Simulation summary

Formula  System  Method  Remark  Quadrupole coupling C_Q of ⁶⁷Zn [MHz]  Field-gradient asymmetry η
amorphous InGaZnO4  Zn atom (with a share of the trapped electrons; neighbours O at 2.00, 2.02 and 2.05 Å; nearest metal Zn at 2.51 Å; 1.75 Å from the defect) at an O vacancy (charge 0; the missing O was bonded to 1 Ga and 3 Zn; nearest metals Zn at 1.7 Å, Zn at 1.8 Å, Ga at 1.8 Å, Zn at 2.6 Å and In at 3.4 Å)  HSE06 on r²SCAN geometries  such values missed their lab check; a learned potential made the glass  -14.0  0.67